Au3AsTe4 (I-42m) | hybrid DFT (HSE06) | density of electronic states g(E) within roughly 0.2 eV on either side of the Fermi level: 0.224 states/eV per atom
Sr2AuCoSi2 (P-4m2) | DFT-PBEsol (remark: not the ground state) | density of electronic states g(E) within roughly 0.2 eV on either side of the Fermi level: 0.590 states/eV per atom | spin polarization near the Fermi level: -3.33 % | shear modulus (VRH average): 23.71 GPa | Hill-averaged Young's modulus: 55.26 GPa | elastic constant C11: 94.42 GPa | elastic constant C12: 12.20 GPa
PrPdSn (P-62m) | hybrid DFT (HSE06) | density of electronic states g(E) within roughly 0.2 eV on either side of the Fermi level: 0.211 states/eV per atom | spin polarization near the Fermi level: 14.70 % | largest atomic spin magnetic moment: 2.024 μB
BaLa (P-6m2) | DFT-PBEsol | density of electronic states g(E) within roughly 0.2 eV on either side of the Fermi level: 1.941 states/eV per atom | shear modulus (VRH average): 8.26 GPa | Hill-averaged Young's modulus: 21.16 GPa | elastic constant C11: 28.70 GPa | elastic constant C12: 13.25 GPa | elastic constant C13: 6.77 GPa
SrCaIr2Si2 (P4mm) | vdW-DF-C09 | density of electronic states g(E) within roughly 0.2 eV on either side of the Fermi level: 0.541 states/eV per atom
MgScGa6 (P4/mmm) | DFT (r2SCAN) | density of electronic states g(E) within roughly 0.2 eV on either side of the Fermi level: 0.428 states/eV per atom
NbSnS2Se2 (P-6m2), at 1.5 GPa | r²SCAN+D3(BJ) | density of electronic states g(E) within roughly 0.2 eV on either side of the Fermi level: 0.581 states/eV per atom
HfZrCTe (P63mc) | OFR2 | density of electronic states g(E) within roughly 0.2 eV on either side of the Fermi level: 0.231 states/eV per atom
LaNiCu2 (R3m) | DFT (r2SCAN) | density of electronic states g(E) within roughly 0.2 eV on either side of the Fermi level: 0.523 states/eV per atom | Fermi-surface average of v_F: 3.734 10⁵ m/s | direction-averaged ω_p: 3.704 eV | intraband plasma energy for polarisation parallel to the basal plane: 4.160 eV | intraband plasma frequency ω_p (E ∥ c): 2.562 eV | (ρλ)_avg over directions: 16.93 10⁻¹⁶ Ω m²
Ag2AuSn2 (P3m1), on the lattice of Pd2AuSn2 | SOGGA | density of electronic states g(E) within roughly 0.2 eV on either side of the Fermi level: 0.332 states/eV per atom
Pd3Si2 (R-3m) | r²SCAN+SOC | density of electronic states g(E) within roughly 0.2 eV on either side of the Fermi level: 0.426 states/eV per atom
BaAs2InS4 (I222) | hybrid DFT (HSE06) | density of electronic states g(E) within roughly 0.2 eV on either side of the Fermi level: 0.183 states/eV per atom